Simulation summary

orthorhombic SrSnSe₃ in Pnma, No. 62 was studied in r2SCAN+rVV10, where its maximum phonon frequency equals 231 1/cm, its highest zone-center longitudinal optical phonon frequency equals 231 1/cm, its ⟨ω_ph⟩ equals 125 1/cm, its Debye temperature Θ_D based on the mean phonon frequency ⟨ω⟩ equals 240 K, its widest gap in the phonon density of states equals 0 1/cm and its vibrational energy at 0 K equals 23.2 meV atom⁻¹. orthorhombic FeTi₂O₅ (ferrous dititanate) in Cmcm, No. 63 was studied in r2SCAN+U, where its maximum phonon frequency equals 843 1/cm, its highest zone-center longitudinal optical phonon frequency equals 838 1/cm, its ⟨ω_ph⟩ equals 373 1/cm, its Debye temperature Θ_D based on the mean phonon frequency ⟨ω⟩ equals 715 K, its widest gap in the phonon density of states equals 0 1/cm and its vibrational energy at 0 K equals 69.3 meV atom⁻¹.